Within DFT-r2SCAN, KCdP [P63/mmc] is found to have a calculated band gap of 0.73 eV.
CuCdScS3 [Cm] was studied in mBJ, where its calculated band gap equals 1.63 eV.
Mn5Al2 [R-3m] was studied in DFT-r2SCAN, where its calculated band gap equals 0.00 eV.
Al3As4GaIn2P2 [No. 8] (at 3 gigapascals) was studied in evGW@r²SCAN, where its calculated band gap equals 1.57 eV.
Within DFT-r2SCAN, cesium sodium tin chloride (CsNaSn2Cl6) [No. 146] is found to have a calculated band gap of 3.47 eV.
Ta6RuCo intermetallic [No. 200] was studied in DFT-r2SCAN, where its calculated band gap equals 0.00 eV.
Ca2GeSiZn2 [No. 12] was studied in DFT (LDA), where its calculated band gap equals 0.00 eV.
Within DFT-HSE06, LaRuRhAs2 [I-4m2] (on the lattice of CaRuRhAs2) is found to have a calculated band gap of 0.00 eV.
BiBrCa4S2 [No. 139] was studied in DFT-HSE06, where its calculated band gap equals 1.89 eV.
zirconium titanium hafnium nitride (ZrTiHfN3) [No. 44] was studied in DFT-r2SCAN, where its calculated band gap equals 0.00 eV.
Ba2CaNb2O9Sr [No. 164] was studied in DD-RSH-CAM, where its calculated band gap equals 5.75 eV.
Within rev-vdW-DF2, Hf2TiNbN4 [P3m1] is found to have a calculated band gap of 0.00 eV.